{"formula": "PdZn3", "sg": "I4/mmm", "case": "(100) surface, 5.5 Å film", "xc": "optB88-vdW", "work function [eV]": 4.55}
{"formula": "MgCdZn3Te5", "sg": "R3m", "xc": "vdW-DF2", "mean electron mass [electron masses]": 0.07}
{"formula": "PtTa2Se6", "sg": "C2/m", "case": "sheet, 1 ML", "xc": "HISS", "remark": "doubtful", "work function [eV]": 5.26}
{"formula": "Sc7Ge2Te2", "sg": "Imm2", "case": "neutral germanium self-interstitial, 33-atom supercell", "xc": "r2SCAN", "largest shift of a host atom [Å]": 0.562}
{"formula": "YAgS2", "sg": "P-421m", "case": "(001) surface, 4.1 Å film", "xc": "optB86b-vdW", "remark": "doubtful: it includes the strain energy of another functional's geometry", "surface energy [J/m²]": 0.55}
{"formula": "InGa4AlP6", "sg": "C2", "case": "cadmium-on-indium substitution, sublattice concentration 1/4", "xc": "LDA", "remark": "doubtful: it includes the strain energy of another functional's geometry", "substitution energy [eV]": 1.09}
{"formula": "Ag2HgSiSe3Te", "sg": "Cm", "case": "(010)-oriented surface, t_film = 12.5 Å", "xc": "HISS+SOC", "remark": "doubtful: it includes the strain energy of another functional's geometry", "surface energy [J/m²]": 0.26}
{"formula": "Mg2STe", "sg": "I-42d", "case": "(110) surface, 8.6 Å film", "xc": "HSE06", "electron affinity [eV]": 2.95}
{"formula": "La2AuGe", "sg": "P4/mmm", "case": "(110)-oriented surface, t_film = 5.1 Å", "xc": "HSE06", "work function [eV]": 3.03}
{"formula": "Sr2CN2F2", "sg": "P-3m1", "xc": "HSE06", "calculated widest gap near the Fermi level [eV]": 5.021, "calculated gap between filled and empty levels [eV]": 5.021}
{"formula": "MnFeCoPd", "sg": "P4mm", "case": "(110) surface, 5.8 Å film", "xc": "r2SCAN", "density of states within about 0.2 eV of the Fermi level [states/eV per atom]": 0.584, "spin polarisation near the Fermi level [%]": -60.57, "largest spin moment on one atom [μB]": 4.213}
{"formula": "BaPdO3", "sg": "P63mc", "case": "(11-20) surface, 11.3 Å film", "xc": "HISS", "calculated band gap [eV]": 3.72}
{"formula": "Cu2GeS3", "sg": "Cmc21", "case": "(110) surface, 11.1 Å film", "xc": "LDA", "ionization potential [eV]": 5.42}
{"formula": "SnSe", "sg": "P21/m", "case": "sheet, 1 ML", "xc": "rVV10", "remark": "doubtful: the cells may differ in a second way, such as a distortion that only some of them made, so their differences needn't come from the stated change", "mean electron mass [electron masses]": 0.11}
{"formula": "double perovskite La2ZnPtO6", "case": "(010)-oriented surface, t_film = 11.4 Å", "xc": "HSE06", "calculated band gap [eV]": 1.94}
{"formula": "MnAl", "sg": "P4/mmm", "xc": "OFR2", "density of states within about 0.4 eV of the Fermi level [states/eV per atom]": 0.535, "spin polarisation near the Fermi level [%]": -39.13, "largest spin moment on one atom [μB]": 2.452, "observed": "MnAl (τ, P4/mmm): ordered moment 1.94 μB (for Mn)"}
{"formula": "Mn3GeC", "sg": "I4/mcm", "case": "N substituting for C, 1 in 8", "xc": "SevenNet-l3i5 (machine-learned potential)", "substitution energy [eV]": -0.92}
{"formula": "Sc5SbTe4", "sg": "I4/m", "case": "selenium-on-tellurium substitution, sublattice concentration 1/12", "xc": "PET-OMat-S (machine-learned potential)", "substitution energy [eV]": -0.99}
{"formula": "HfTiMoCo", "sg": "F-43m", "xc": "BEEF-vdW", "density of states within about 0.4 eV of the Fermi level [states/eV per atom]": 0.965}
{"formula": "Ti4SnPN2", "sg": "P-6m2", "case": "Zr substituting for Ti (site 2 of 2), 1 in 16", "xc": "vdW-DF3-opt1", "density of states within about 0.4 eV of the Fermi level [states/eV per atom]": 0.517}
{"formula": "Y4IrAg3", "sg": "P4/mmm", "case": "(110) surface, 9.9 Å film", "xc": "r²SCAN+rVV10", "work function [eV]": 3.40}
{"formula": "Cs2MnF5", "sg": "P4/mmm", "xc": "PBEsol+U", "remark": "not the ground state", "largest spin moment on one atom [μB]": 3.475}
{"formula": "Ru2CoNi2Al5", "sg": "P4mm", "xc": "HSE06", "remark": "doubtful: it includes the strain energy of another functional's geometry", "energy of formation [eV per atom]": -0.75}
{"formula": "HfZr5In6", "sg": "Immm", "xc": "MACE-MPA-0 (machine-learned potential)", "lowest optical phonon at the zone centre (negative if imaginary) [cm⁻¹]": 70.93}
{"formula": "Ti3SiO8", "sg": "P2/m", "case": "neutral titanium vacancy (site 1 of 2), 48-atom supercell", "xc": "PBEsol", "remark": "doubtful: the moment doesn't fit the electron count, so bands are partly filled on this k-mesh", "calculated widest gap near the Fermi level [eV]": 1.824, "calculated gap between filled and empty levels [eV]": 0.000}
{"formula": "RbKBrI", "sg": "P4/mmm", "case": "(110)-oriented surface, t_film = 10.4 Å", "xc": "MACE-MPA-0 (machine-learned potential)", "surface energy [J/m²]": 0.09}
{"formula": "geikielite (MgTiO3)", "case": "indium-on-magnesium substitution, sublattice concentration 1/8", "xc": "PET-OMat-S (machine-learned potential)", "substitution energy [eV]": 3.27}
{"formula": "NbOBr2", "case": "sheet", "xc": "HSE06", "calculated widest gap near the Fermi level [eV]": 1.950, "calculated gap between filled and empty levels [eV]": 1.950}
{"formula": "RhNi2Te6", "sg": "P-31m", "case": "(10-10)-oriented surface, t_film = 17.5 Å", "xc": "r2SCAN", "mean distance to the nearest neighbour [Å]": 2.522, "distance between the film's outermost nuclei [Å]": 15.33, "shortest distance between two atoms [Å]": 2.444}
{"formula": "YMnGe", "case": "(001) film, about 14 Å thick, orientation given in the ordered crystal's axes, with magnesium in place of the outermost yttrium", "xc": "HSE06", "remark": "doubtful", "work function [eV]": 3.52}
{"formula": "Sr2Ca2SO3", "sg": "Imm2", "xc": "vdW-DF-C09", "volume [Å³ per atom]": 17.9}
{"formula": "Zr2Ti2NbN5", "sg": "R3m", "case": "neutral niobium-on-zirconium antisite (site 1 of 2), 40-atom supercell", "xc": "HSE06", "remark": "doubtful: the cells may differ in a second way, such as a distortion that only some of them made, so their differences needn't come from the stated change", "density of states within about 0.4 eV of the Fermi level [states/eV per atom]": 0.306}